We ran transition-state theory on optB88-vdW//r2SCAN+rVV10 (no better than guessing on published processes) on the initial uptake of HfCl4 after the inhibitor CF3COOH (100 Pa; a layer with a one-molecule gap in each cell wherever it stays) on bare W(110) versus amorphous Si3N4 with 4.3 NH2 and 4.3 NH per nm² (under 10 Pa of precursor) (remark: r2SCAN+rVV10 missed its lab check on sticking probabilities; first steps on ideal surfaces, not a film's selectivity; one patch of a glass that a learned potential made; the slab has a lower form; this approach missed its lab check on selectivity; uptake on Si3N4 may be too high; uptake on W(110) is rough) and found that its log10 uptake rate on W(110) minus log10 uptake rate on Si3N4 at 150 °C is 3.1 and its log10 uptake rate on W(110) minus log10 uptake rate on Si3N4 at 250 °C is 2.8.